First-principles data

* In2Ga6Te2SbSe5 (space group Pm), close pair: r2SCAN+D4 (remark: doubtful: it includes the strain energy of another functional's geometry) pair binding energy (negative = bound) -0.022 eV
* CdMn3Se4 (space group P3m1), bismuth dopant on a selenium site (site 4 of 4), 6.25% Bi doping, +2.4% biaxial strain in the (0001) plane: DFT-PBE unit-cell parameter a 4.356 angstrom, lattice parameter c 13.53 angstrom, average bond length at the dopant site (4 nearest neighbors) 2.810 angstrom, change in cell volume per atom 0.985 %
* rhombohedral WS2, two-dimensional crystal, 4 ML: DFT (LDA) (remark: doubtful) EA 4.15 eV
* Bi2FeAlO6 (space group R3), silicon dopant on an aluminum site, site fraction 1/4: DFT-PBEsol unit-cell parameter a 5.476 angstrom, lattice parameter c 13.47 angstrom, average bond length at the dopant site (6 nearest neighbors) 1.819 angstrom, change in cell volume per atom -0.565 %
* fcc Pd, (001)-oriented surface, 9.7 Å thick film: DFT-PBE electronic DOS in a window of about ±0.2 eV centered on the Fermi energy 2.063 states/eV per atom
* PtPdSi2 (space group Pmn21), antimony dopant on a silicon site (site 2 of 2), 25% Sb doping: WC electronic DOS in a window of about ±0.4 eV centered on the Fermi energy 0.339 states/eV per atom
* MoSeTe (space group P63mc), sheet, 3 layers: DFT (LDA) (remark: doubtful) VBM depth below vacuum 5.74 eV
* Pt3Au (space group Pm-3m): PET-MAD-S 1.6 (machine-learned potential) Debye temperature (elastic) 192.9 K
* Hf5C2N3 (space group R-3m), (100)-oriented surface, 11.1 Å thick film: DFT-PBEsol electronic DOS in a window of about ±0.2 eV centered on the Fermi energy 0.320 states/eV per atom
* 2H delafossite CuGaO2, (10-10)-oriented surface, 7.6 Å thick film: DFT-PBEsol VBM depth below vacuum 4.93 eV
* InGa3S6 (space group R3), neutral In-on-Ga antisite (site 3 of 3), 30-atom cell: PBE0@PBE computed largest E_g near the Fermi energy 1.910 eV, computed highest occupied to lowest unoccupied eigenvalue gap 1.910 eV
* In (space group Im-3m), Pb substituting for In, 1 in 32: DFT-r2SCAN (remark: doubtful) electronic DOS in a window of about ±0.4 eV centered on the Fermi energy 0.556 states/eV per atom